At the HSEsol level, Zr3B4 in Immm shows a density of states within about 0.2 eV of the Fermi level of 0.330 states/eV per atom.